| Crystal | Symmetry | System | Theory | Calculated smallest direct gap [eV] |
|---|---|---|---|---|
| monoclinic Cs₃RbAu₂AsP | No. 6 | - | OFR2 | 0.981 |
| orthorhombic HfSnO₄ | No. 31 | - | DFT-HSE06 | 2.833 |
| 2H-YCuO2 | P63/mmc | - | M08-SO | 6.839 |
| trigonal Zr₃SSe₅ | No. 156 | biaxially strained by +2% in the (0001) plane, cell otherwise fixed | DSH | 1.853 |